{"compound": "InGaZnO4 in a low-density amorphous state at 5.53 g/cm³", "system": "O atom (bonded to 1 In, 1 Ga and 1 Zn; 2.81 Å from the defect) at an O vacancy holding one H (charge +1; as H on metal; the missing O was bonded to 2 In and 1 Zn; nearest metals In at 2.1 Å, In at 2.1 Å, Zn at 2.7 Å, Zn at 3.6 Å and Zn at 3.6 Å)", "method": "r²SCAN", "remark": "such values missed their lab check; a learned potential made the glass", "quadrupole coupling C_Q of ¹⁷O [MHz]": 5.32, "field-gradient asymmetry η": 0.47}